We ran ωB97M(2)//PBE0-D3(BJ) on the gas-phase reaction [GaH2(SH)]2 → 2 GaH2(SH) (remark: not checked against measurements) and found that its dissociation enthalpy (T = 298 K) is 122.6 kJ mol⁻¹.